- a single Ga adatom on bare NiSi(010), in the setting Pnma, whose b is the shortest axis: r²SCAN+rVV10 (remark: probably depends on the cell's size; the thin slab distorts; the surface is metastable, as it has a lower form) distance to the closest Si atom at the transition state for the easiest surface hop 2.37 Å, adatom height at the transition state of the easiest hop, relative to the clean surface's outermost atom 1.40 Å, net atomic charge from Bader analysis at the saddle of the easiest hop 0.21 e, abs(m_s) of the adatom from Hirshfeld partitioning, saddle point of the lowest-barrier hop 0.00 μB